Calculated properties

DFT-PBEsol gives chalcopyrite MgSiN2 (I-42d) (+4.5% uniaxial strain along [110]) an energy relative to the unstrained structure of 10.99 meV/atom and a stress along the uniaxial loading direction (positive for tension) of 7.295 GPa.
DFT (r2SCAN) predicts that Zn2Al (Cmmm) (remark: without LO-TO splitting) has a highest-frequency Γ mode without LO–TO splitting of 267 cm-1.